Computed values

| crystal | space group | system | method | remark | E_form [eV] |
|---|---|---|---|---|---|
| In6P5Sb | P3m1 | neutral P vacancy (site 5 of 5), 36-atom cell, from the pure elements | DFT-r2SCAN | - | 2.1 |
| Pt9Sc2Ti | P4/mmm | neutral Pt vacancy defect (Vac_Pt) (site 3 of 4), vs. pure elements, 24 atoms/cell | LAK | doubtful: it includes the strain energy of another functional's geometry | 1.7 |
| SrMoF6 | Fm-3m | neutral Mo vacancy, 32-atom cell, from the pure elements | DFT-PBEsol | - | 12.4 |
| WMo2VSe8 | P3m1 | neutral Se interstitial, 36-atom cell, from the pure elements | PET-OMat-S (machine-learned potential) | doubtful: it includes the strain energy of another functional's geometry | 2.0 |